Calculated properties

According to DFT (r2SCAN), Rh2TiSc [No. 123] has a reflectance (450 nm) of 42 %, a reflectance (550 nm) of 41 %, a reflectance (633 nm) of 51 % and a reflectance (650 nm) of 52 %.